We ran hybrid DFT (HSE06) on a C–Sc defect pair ($\mathrm{C_{Si}}$–$\mathrm{Sc_{Si}}$) in 4H-silicon carbide (P6$_{3}$mc, #186) (4H polytype, charge 0, spin 1/2, on the hexagonal site of Si and the quasi-cubic site of Si, about Cs symmetry, nucleus: C with 1 C at 1.41 Å, 2 Si at 1.91 Å and 1 Sc at 2.23 Å, 3.31 Å from the atom with the most spin) and found that its isotropic ¹³C hyperfine coupling a is 8.01 MHz, its axial ¹³C hyperfine coupling b (A∥ = a + 2b) is 6.22 MHz, its net spin on the atom (in its Voronoi cell) is 0.058 electrons, its net s spin on the atom (in its PAW sphere) is 0.002 electrons and its net p spin on the atom (in its PAW sphere) is 0.034 electrons. We ran DFT (r2SCAN) on a Zn atom (bonded to 4 O; 1.98 Å from the defect) at an O vacancy (charge 0; the missing O was bonded to 2 In and 2 Zn; nearest metals In at 1.5 Å, Zn at 2.0 Å, In at 2.5 Å, Zn at 2.5 Å and Zn at 3.3 Å) in amorphous In-Zn oxide (In:Zn = 1:5) (remark: not checked against measurements; a learned potential made the glass; includes a lasting rearrangement of the glass; with the core hole its sign may differ) and found that its initial-state Zn 1s binding-energy shift (relative to its element's mean in the defect-free film) is 0.37 eV and its initial-state Zn 1s binding-energy shift (relative to the same atom without the defect) is 0.41 eV. We ran RPBE on r2SCAN+rVV10 geometries on an MFM capacitor at V = 0 (film: Pca21 Hf$_{0.5}$Zr$_{0.5}$O$_{2}$ (001), both electrodes: Mo (110)) (8 cation planes, ordered alloy film, bcc Mo strained in-plane to the film, monodomain with abrupt interfaces, P from cubic fluorite, top electrode's first atomic layer swapped entirely for W, down-polarized (away from the top interface)) (remark: the same calculation in HSE06 missed its lab check) and found that its electron barrier (interface that the polarization points away from) is 1.34 eV, its electron barrier (interface that the polarization points toward) is 1.42 eV, its hole barrier (interface that the polarization points away from) is 2.81 eV and its hole barrier (interface that the polarization points toward) is 2.73 eV. When Cr adatom at a close-packed Al(100) step is calculated with r2SCAN+rVV10 (remark: this method missed its lab check on metal adatoms), the adsorption energy at the step's foot, from the free atom (negative if bound) is -2.903 eV. We ran HSE06 on r2SCAN geometries on InAlP2 (P-4m2) with C on 12.5% of the Al sites (1.4×10²¹ cm⁻³) (ordered alloy, periodic array of neutral dopants, at the undoped r2SCAN lattice, site symmetry m, no spin-orbit coupling) (remark: not checked against measurements; another form is close in energy, and other methods may prefer it; the conduction band edge is ill-defined) and found that its shift on doping of the lowest level into which the conduction band edge splits (minority spin) is -0.632 eV, its spectral weight of the lowest level into which the conduction band edge splits (minority spin) is 16 %, its shift on doping of the second-lowest level into which the conduction band edge splits (minority spin) is -0.002 eV, its spectral weight of the second-lowest level into which the conduction band edge splits (minority spin) is 16 %, its shift on doping of the third-lowest level into which the conduction band edge splits (minority spin) is 0.195 eV and its spectral weight of the third-lowest level into which the conduction band edge splits (minority spin) is 33 %. We ran r2SCAN+rVV10 on the reaction SiH4(g) → SiH3* + H* (dissociative adsorption; SiH3 goes to the Al atom and H to the N atom) at two top atoms that face each other across a trough (bare Al and bare N) on AlN(10-10) clean surface (1.23 nm² simulation cell) and found that its length of the new Si-Al bond in the product is 2.52 Å and its length of the new H-N bond in the product is 1.02 Å. We ran HSE06 on r2SCAN geometries on an O atom (bonded to 3 In; 3.77 Å from the defect) at an O vacancy holding one H (charge +1; as H on metal; the missing O was bonded to 3 In and 1 Ga; nearest metals In at 2.1 Å, In at 2.1 Å, Ga at 2.4 Å, In at 2.6 Å and In at 3.6 Å) in non-crystalline In-Ga oxide of metal composition In:Ga = 3:1 (remark: such values missed their lab check; a learned potential made the glass) and found that its quadrupole coupling C_Q of ¹⁷O is 4.70 MHz. We ran hybrid DFT (HSE06) on a Nb–S defect pair ($\mathrm{Nb_{Hf}}$–$\mathrm{S_{O}}$) in monoclinic hafnium oxide (charge -1, spin 1, on the O site with 3 Hf at a mean 2.08 Å, about C1 symmetry, nucleus: S with 1 Nb at 2.34 Å, 3 Hf at 2.37 to 3.06 Å and 1 O at 2.69 Å, part of the defect, 2.34 Å from the atom with the most spin) and found that its quadrupole coupling eQVzz/h of ³³S is -7.00 MHz, its field-gradient asymmetry η is 0.56, its net spin on the atom (in its Voronoi cell) is 0.051 electrons, its net s spin on the atom (in its PAW sphere) is -0.002 electrons, its net p spin on the atom (in its PAW sphere) is -0.010 electrons and its net d spin on the atom (in its PAW sphere) is 0.016 electrons. We ran r2SCAN+rVV10 on rescaled r2SCAN geometries on Ar in an interstitial position in OsAl (Pm-3m, #221) (lowest-energy site, Ar coordinated by 4 Al and 2 Os, host Os atoms pushed off their lattice sites, referenced to Ar gas) (remark: not checked against measurements; the small cell strains the interstitial, raising its energy) and found that its solution energy (without zero-point energy) is 12.42 eV and its solution energy (with zero-point energy from r2SCAN) is 12.47 eV. We ran hybrid DFT (HSE06) on substitutional N on the O site in monoclinic zirconia (3-fold Zr-coordinated O site, mean distance 2.09 Å, total magnetic moment 1 μB for q = 0 and 0 μB for q = -1, metastable configuration for q = -1) (remark: one charge is never the lowest (negative U)) and found that its transition level above valence band (0/-1) is 2.05 eV and its transition level below conduction band (0/-1) is 3.24 eV. We ran optB88-vdW//rev-vdW-DF2 on the reaction Co(tmeda)Cl2* → Co(tmeda)Cl* + Cl* on Si-terminated CoSi2(111) (tmeda: tetramethylethylenediamine) (remark: the same calculation in rev-vdW-DF2 missed its lab check) and found that its activation barrier from the adsorbed reactant is 0.10 eV and its energy of the transition state relative to the gas-phase reactant is -2.25 eV. We ran HSE06 on r2SCAN geometries on an O atom (bonded to 3 In at 2.05 to 2.09 Å) in amorphous In-Ga-Zn oxide (In:Ga:Zn = 3:1:1) (defect-free, quenched sample 6) (remark: such values missed their lab check; a learned potential made the glass) and found that its quadrupole coupling C_Q of ¹⁷O is 3.96 MHz. When SiH2I adsorbed on Si-terminated PtSi(011) (axes b < a < c) precovered with 3.8 CH3 per nm² (periodic surface cell of 1.58 square nanometres) is calculated with rev-vdW-DF2 (remark: this method missed its lab check on clean surfaces), the formation energy (against SiH4(g), HI(g) and H2(g)) is -1.79 eV and the change in adsorption energy from the clean surface (positive if weaker) is 0.00 eV. We ran ωB97M-V/SMD//B3LYP-D4 on the reaction of H$_{3}$O⁺(aq) with the TiO$_{2}$ model cluster Ti(OH)$_{3}$-OTi(OH)$_{3}$ that hydrolyzes the Ti–O bond (6 more waters included explicitly, 1 mol dm⁻³ etchant, proceeds by hydrolysis) (remark: this method missed its lab check; includes the metal's uptake of water; the metal may hold too few waters; forms with a further bridge, which can be much lower, were left out) and found that its electronic energy of the reactant complex relative to the separated reactants is -133.9 kJ/mol, its electronic energy of the transition state relative to the separated reactants (Ti-O breaks) is -82.4 kJ/mol and its electronic energy of the product complex relative to the separated reactants is -81.3 kJ/mol. When the second transition state in the aqueous cleavage of the Si-Br bond of Si(SiH3)3-Br (a cluster model of silicon after a halogen's etch) by water (6 further explicit waters, in pure water, associative path; at this point: Si-Br breaks and H transfer) is calculated with ωB97M-V/SMD//B3LYP-D4, the Si-Br Wiberg bond order (bond to the leaving group) is 0.21, the intrinsic atomic orbital charge on the central Si is 0.37 e and the intrinsic atomic orbital charge on the leaving Br is -0.72 e. We ran DLPNO-CCSD(T)/CBS//B3LYP-D4 plus ωB97M-V/SMD solvation on Si-O bond breaking by HF$_{2}$⁻(aq) in SiO$_{2}$ modeled as a Si(OSiH$_{3}$)F$_{2}$-OSiH$_{3}$ cluster (2 additional explicit waters, etchant concentration 1 mol/L, associative mechanism, alternative to the lowest-energy path located) (remark: this method missed its lab check) and found that its Gibbs energy barrier at 25 °C (largest rise from the reactants or any minimum reached first) is 41.5 kJ/mol.